When Ru(CH2CHCH2)* → Ru* + CH2CHCH2* on the Ru(0001) surface is calculated with r²SCAN+rVV10//rev-vdW-DF2 (remark: the same calculation in rev-vdW-DF2 missed its lab check), the forward activation barrier from the adsorbed reactant is 0.38 eV.

We ran r²SCAN+rVV10//rev-vdW-DF2 on the dissociation of adsorbed CHNH2 into adsorbed NH2 and CH on the Al-terminated Al3Ta(110) surface (remark: the same calculation in rev-vdW-DF2 missed its lab check) and found that its forward activation barrier from the adsorbed reactant is 0.73 eV.

When CH3NC(CH3)(O)NCH3* decomposition to Me-amd* and O* over Ir(111) (Me-amd: N,N'-dimethylacetamidinate) is calculated with rev-vdW-DF2 (remark: this method missed its lab check), the forward activation barrier from the adsorbed reactant is 0.38 eV.

We ran r²SCAN+rVV10//rev-vdW-DF2 on the reaction SiF2N(CH3)2* → N(CH3)2* + SiF2* on Co/Si-terminated CoSi(100) (remark: the same calculation in rev-vdW-DF2 missed its lab check; the slab's lower magnetic state isn't used) and found that its forward activation barrier from the adsorbed reactant is 0.95 eV.

When the reaction Ti(CH3)Cl3* → Ti(CH3)Cl2* + Cl* on Al-terminated γ-TiAl(110) is calculated with RPBE//rev-vdW-DF2, the forward activation barrier from the adsorbed reactant is 0.42 eV and the TS energy vs. gas-phase reactant is -0.71 eV.

When the reaction cyclo[CH(SiCl)CHCHCHCH]* → cyclo[CH(Si)CHCHCHCH]* + Cl* on Si/Ti-terminated C54-TiSi2(131) (axes a < b < c) is calculated with RPBE//rev-vdW-DF2 (remark: the barrier may be too low, as DFT didn't follow the whole path), the forward activation barrier from the adsorbed reactant is 0.38 eV.

We ran optB88-vdW//rev-vdW-DF2 on the reaction Al(N(CH3)2)(CH3)* → Al(CH3)* + N(CH3)2* on Mo(111) (remark: the same calculation in rev-vdW-DF2 missed its lab check) and found that its forward activation barrier from the adsorbed reactant is 0.46 eV.

We ran optB88-vdW//rev-vdW-DF2 on H loss from SiHBr3* to give SiBr3* and H* on the Si-terminated (10-11) facet of hexagonal-phase MoSi2 (remark: the same calculation in rev-vdW-DF2 missed its lab check; DFT didn't follow the whole path) and found that its forward activation barrier from the adsorbed reactant is 0.33 eV and its TS energy vs. gas-phase reactant is -0.30 eV.

We ran optB88-vdW//rev-vdW-DF2 on the reaction acac* → CH3C(O)CC(CH3)O* + H* on Al-terminated RuAl(100) (acac: acetylacetonate) (remark: the same calculation in rev-vdW-DF2 missed its lab check) and found that its forward activation barrier from the adsorbed reactant is 1.06 eV.

We ran RPBE//rev-vdW-DF2 on the reaction SiH4* → SiH3* + H* on Si-terminated tetragonal WSi2(112) (remark: the reactant is unbound in this method, so this means little) and found that its forward activation barrier from the adsorbed reactant is 0.59 eV.

We ran RPBE//rev-vdW-DF2 on SiHI3* → SiHI2* + I* on the Si-terminated Mo3Si(110) surface (remark: it probably has a faster way to split) and found that its forward activation barrier from the adsorbed reactant is 0.12 eV and its TS energy vs. gas-phase reactant is -0.59 eV.

When Zn(C2H5)(acac)(ads) → Zn(C2H5)(ads) + acac(ads) on Cu(111) (acac: acetylacetonate) is calculated with optB88-vdW//rev-vdW-DF2 (remark: the same calculation in rev-vdW-DF2 missed its lab check; the top lies below the separated reactants or products), the forward activation barrier from the adsorbed reactant is 0.28 eV and the TS energy vs. gas-phase reactant is -1.09 eV.

We ran r²SCAN+rVV10//rev-vdW-DF2 on the reaction MoO(NH3)(OH)* → MoO(NH3)* + OH* on Mo/N-terminated β-Mo2N(001) (remark: the same calculation in rev-vdW-DF2 missed its lab check; the top lies below the separated reactants or products) and found that its forward activation barrier from the adsorbed reactant is 1.05 eV.

We ran RPBE//rev-vdW-DF2 on CHNH(a) → CH(a) + NH(a) on the platinum (111) surface and found that its forward activation barrier from the adsorbed reactant is 1.93 eV.

When the reaction Ti(CH3CH(CH2)CH3)CpCl2* → TiCpCl2* + CH3CH(CH2)CH3* on Al-terminated Al3Ti(110) is calculated with RPBE//rev-vdW-DF2 (remark: the saddle is mainly another motion than the bond's breaking), the forward activation barrier from the adsorbed reactant is 0.59 eV.

When the reaction WOF* → WO* + F* on W(110) is calculated with r²SCAN+rVV10//rev-vdW-DF2 (remark: the same calculation in rev-vdW-DF2 missed its lab check), the forward activation barrier from the adsorbed reactant is 1.33 eV.